Y8SiP3Se4 (space group R-3m)
functional: DFT (r2SCAN)
imaginary part of the dielectric constant due to interband transitions at 3 eV: 6.9
imaginary part of the dielectric constant due to interband transitions at 5 eV: 7.3

Cu4ScP2 (space group #166)
functional: DFT (r2SCAN)
imaginary part of the dielectric constant due to interband transitions at 3 eV: 15
imaginary part of the dielectric constant due to interband transitions at 5 eV: 8.4

Ag3Y2Ca (space group #164)
functional: DFT (r2SCAN)
imaginary part of the dielectric constant due to interband transitions at 0.5 eV: 76
imaginary part of the dielectric constant due to interband transitions at 0.75 eV: 33
imaginary part of the dielectric constant due to interband transitions at 1 eV: 13
imaginary part of the dielectric constant due to interband transitions at 1.25 eV: 7.5
imaginary part of the dielectric constant due to interband transitions at 1.5 eV: 5.2
imaginary part of the dielectric constant due to interband transitions at 2 eV: 4.3

AgTmGe (space group #189)
functional: DFT (r2SCAN)
imaginary part of the dielectric constant due to interband transitions at 0.5 eV: 15
imaginary part of the dielectric constant due to interband transitions at 0.75 eV: 11
imaginary part of the dielectric constant due to interband transitions at 1 eV: 18
imaginary part of the dielectric constant due to interband transitions at 1.25 eV: 24
imaginary part of the dielectric constant due to interband transitions at 1.5 eV: 23
imaginary part of the dielectric constant due to interband transitions at 2 eV: 18

SrCaNi3 (space group P3m1)
functional: r2SCAN+rVV10
imaginary part of the dielectric constant due to interband transitions at 0.5 eV: 76
imaginary part of the dielectric constant due to interband transitions at 0.75 eV: 37
imaginary part of the dielectric constant due to interband transitions at 1 eV: 32
imaginary part of the dielectric constant due to interband transitions at 1.25 eV: 19
imaginary part of the dielectric constant due to interband transitions at 1.5 eV: 14
imaginary part of the dielectric constant due to interband transitions at 2 eV: 8.5

Y2CrGaC (space group P4/mmm)
functional: DFT (r2SCAN)
imaginary part of the dielectric constant due to interband transitions at 0.5 eV: 21
imaginary part of the dielectric constant due to interband transitions at 0.75 eV: 20
imaginary part of the dielectric constant due to interband transitions at 1 eV: 28
imaginary part of the dielectric constant due to interband transitions at 1.25 eV: 17
imaginary part of the dielectric constant due to interband transitions at 1.5 eV: 18
imaginary part of the dielectric constant due to interband transitions at 2 eV: 19

PdMnSc2C (space group #123)
functional: DFT (r2SCAN)
imaginary part of the dielectric constant due to interband transitions at 0.5 eV: 54
imaginary part of the dielectric constant due to interband transitions at 0.75 eV: 35
imaginary part of the dielectric constant due to interband transitions at 1 eV: 24
imaginary part of the dielectric constant due to interband transitions at 1.25 eV: 16
imaginary part of the dielectric constant due to interband transitions at 1.5 eV: 13
imaginary part of the dielectric constant due to interband transitions at 2 eV: 9.3

Cu12Ca (space group #139)
functional: DFT (r2SCAN)
imaginary part of the dielectric constant due to interband transitions at 0.5 eV: 113
imaginary part of the dielectric constant due to interband transitions at 0.75 eV: 59
imaginary part of the dielectric constant due to interband transitions at 1 eV: 37
imaginary part of the dielectric constant due to interband transitions at 1.25 eV: 17
imaginary part of the dielectric constant due to interband transitions at 1.5 eV: 10
imaginary part of the dielectric constant due to interband transitions at 2 eV: 9.9

Ni2CoTi3 (space group #123)
functional: DFT (r2SCAN)
imaginary part of the dielectric constant due to interband transitions at 0.5 eV: 60
imaginary part of the dielectric constant due to interband transitions at 0.75 eV: 42
imaginary part of the dielectric constant due to interband transitions at 1 eV: 25
imaginary part of the dielectric constant due to interband transitions at 1.25 eV: 18
imaginary part of the dielectric constant due to interband transitions at 1.5 eV: 15
imaginary part of the dielectric constant due to interband transitions at 2 eV: 11

PtLa5Ge2 (space group #55)
functional: DFT (r2SCAN)
imaginary part of the dielectric constant due to interband transitions at 0.5 eV: 52
imaginary part of the dielectric constant due to interband transitions at 0.75 eV: 44
imaginary part of the dielectric constant due to interband transitions at 1 eV: 32
imaginary part of the dielectric constant due to interband transitions at 1.25 eV: 27
imaginary part of the dielectric constant due to interband transitions at 1.5 eV: 26
imaginary part of the dielectric constant due to interband transitions at 2 eV: 16

Sn6InNi4 (space group #121)
functional: DFT (r2SCAN)
imaginary part of the dielectric constant due to interband transitions at 3 eV: 18
imaginary part of the dielectric constant due to interband transitions at 5 eV: 7.6

SnAu3Sc4 (space group #166)
functional: DFT (r2SCAN)
imaginary part of the dielectric constant due to interband transitions at 3 eV: 13
imaginary part of the dielectric constant due to interband transitions at 5 eV: 9.7

ZnPdMg3 (space group #12)
functional: DFT (r2SCAN)
imaginary part of the dielectric constant due to interband transitions at 3 eV: 7.1
imaginary part of the dielectric constant due to interband transitions at 5 eV: 2.9

SnInRhRu (space group #47)
functional: DFT (r2SCAN)
imaginary part of the dielectric constant due to interband transitions at 3 eV: 12
imaginary part of the dielectric constant due to interband transitions at 5 eV: 7.5

Ca3LaGa4 (space group P4/mmm)
functional: DFT (r2SCAN)
imaginary part of the dielectric constant due to interband transitions at 3 eV: 8.7
imaginary part of the dielectric constant due to interband transitions at 5 eV: 4.2

AgAuTa2S4 (space group P-3m1)
functional: DFT (r2SCAN)
imaginary part of the dielectric constant due to interband transitions at 3 eV: 5.6
imaginary part of the dielectric constant due to interband transitions at 5 eV: 8.7

YRhPdAu (space group Pmmm)
functional: DFT (r2SCAN)
imaginary part of the dielectric constant due to interband transitions at 0.5 eV: 24
imaginary part of the dielectric constant due to interband transitions at 0.75 eV: 14
imaginary part of the dielectric constant due to interband transitions at 1 eV: 10
imaginary part of the dielectric constant due to interband transitions at 1.25 eV: 17
imaginary part of the dielectric constant due to interband transitions at 1.5 eV: 16
imaginary part of the dielectric constant due to interband transitions at 2 eV: 22

Y2NiSe (space group Cmcm)
functional: DFT (r2SCAN)
imaginary part of the dielectric constant due to interband transitions at 3 eV: 6.0
imaginary part of the dielectric constant due to interband transitions at 5 eV: 6.0

GaIr4Sc5 (space group #123)
functional: DFT (r2SCAN)
imaginary part of the dielectric constant due to interband transitions at 3 eV: 9.0
imaginary part of the dielectric constant due to interband transitions at 5 eV: 18

Ga2Co3Nb (space group #123)
functional: DFT (r2SCAN)
imaginary part of the dielectric constant due to interband transitions at 0.5 eV: 38
imaginary part of the dielectric constant due to interband transitions at 0.75 eV: 35
imaginary part of the dielectric constant due to interband transitions at 1 eV: 42
imaginary part of the dielectric constant due to interband transitions at 1.25 eV: 29
imaginary part of the dielectric constant due to interband transitions at 1.5 eV: 23
imaginary part of the dielectric constant due to interband transitions at 2 eV: 18

Al5Zn2Sc4 (space group #10)
functional: DFT (r2SCAN)
imaginary part of the dielectric constant due to interband transitions at 0.5 eV: 95
imaginary part of the dielectric constant due to interband transitions at 0.75 eV: 57
imaginary part of the dielectric constant due to interband transitions at 1 eV: 30
imaginary part of the dielectric constant due to interband transitions at 1.25 eV: 20
imaginary part of the dielectric constant due to interband transitions at 1.5 eV: 17
imaginary part of the dielectric constant due to interband transitions at 2 eV: 16

CuRhHf (space group #63)
functional: DFT (r2SCAN)
imaginary part of the dielectric constant due to interband transitions at 3 eV: 15
imaginary part of the dielectric constant due to interband transitions at 5 eV: 8.6

RhWNb4 (space group #10)
functional: DFT (r2SCAN)
imaginary part of the dielectric constant due to interband transitions at 0.5 eV: 130
imaginary part of the dielectric constant due to interband transitions at 0.75 eV: 88
imaginary part of the dielectric constant due to interband transitions at 1 eV: 66
imaginary part of the dielectric constant due to interband transitions at 1.25 eV: 54
imaginary part of the dielectric constant due to interband transitions at 1.5 eV: 49
imaginary part of the dielectric constant due to interband transitions at 2 eV: 30

TaYN2 (space group #166)
functional: DFT (r2SCAN)
imaginary part of the dielectric constant due to interband transitions at 3 eV: 2.3
imaginary part of the dielectric constant due to interband transitions at 5 eV: 2.2